DFT results

| Crystal | Space group | Case | Method | Result | observed |
|---|---|---|---|---|---|
| cubic strontium hafnium oxide | Pm-3m, no. 221 | - | LDA | density 7.769 g cm⁻³; ⟨dNN⟩ 2.201 angstrom; a-axis lattice constant 4.064 angstrom; avg. NN distance at the Hf site (6 neighbors) 2.032 angstrom | a = 4.08 Å (perovskite, cubic perovskite cell); SrHfO3 (perovskite): density 7.74 g/cm³ (from unit-cell volume) |
| WMoMnB2 | Cmmm, no. 65 | biaxially strained by -0.75% in the (001) plane | GGA-PBEsol | a-axis lattice constant 8.053 angstrom; unit-cell edge length b 8.068 angstrom; length of lattice vector c 3.167 angstrom; density 11.50 g cm⁻³; ⟨dNN⟩ 2.119 angstrom; minimum first-shell distance around Mo 2.302 angstrom | - |